Computed values

Calculations on Rb$_{2}$Li$_{2}$SiO$_{4}$ (P$\bar{1}$) with DFT (r2SCAN) yield an average volume per atom of 14.2 Å³ per atom.
Calculations on HfTi2N4 (Cmcm) with r2SCAN+rVV10 yield an average volume per atom of 10.2 Å³ per atom.
With DFT (r2SCAN), we obtain for MgPt3Ga2 (P63/mmc) an average volume per atom of 15.7 Å³ per atom.
With revTPSS, we obtain for BaRh$_{2}$Ge$_{2}$ (I4/mmm) an average volume per atom of 20.6 Å³ per atom.